| Formula | Symmetry | Case | Method | Remark | Result |
|---|---|---|---|---|---|
| TiCoSi | Pnma | (001) surface, 13.8 Å film | r²SCAN | - | density of states within about 0.2 eV of the Fermi level 0.963 states/eV per atom |
| Mn-Fe-Ni compound MnFeNi | #156 | - | GGA-PBE | - | density of states within about 0.4 eV of the Fermi level 1.467 states/eV per atom |
| GeSi7 | #6 | Sn_Ge defect, 1 in 4 | GGA-PBE | doubtful: it includes the strain energy of another functional's geometry | substitution energy 0.49 eV |
| YTaO4 (yttrium tantalum oxide) | #13 | (010) surface, 10.7 Å film | LDA | - | mean distance to the nearest neighbour 1.937 Å; distance between the film's outermost nuclei 9.851 Å; shortest distance between two atoms 1.824 Å |
| SnSSe | P3m1 | N substituting for S (site 2 of 3), 1 in 12 | HSE06+D3(BJ) | - | calculated gap between filled and empty levels 0.929 eV; net spin moment of the cell 1 μB; largest spin moment on one atom 0.605 μB |
| Sn3Si5 (tin silicide) | #215 | - | GFN1-xTB (tight binding) | - | shear modulus (Hill average) 25.66 GPa; Young's modulus (Hill average) 68.88 GPa; highest zone-centre vibration of the computed cell 436.5 cm⁻¹; energy of mixing from Si and Sn in the Fd-3m structure 144.7 meV/atom |
| ScVAs2Br2 | #6 | two-dimensional (2D) nanosheet, 2 layers | LDA | doubtful | ionization energy 5.20 eV |
| costibite (CoSbS) | - | Mn_Co defect, 1 in 8 | r²SCAN | - | density of states within about 0.4 eV of the Fermi level 0.230 states/eV per atom; spin polarisation near the Fermi level -35.21 %; net spin moment of the cell 1.584 μB; largest spin moment on one atom 2.023 μB |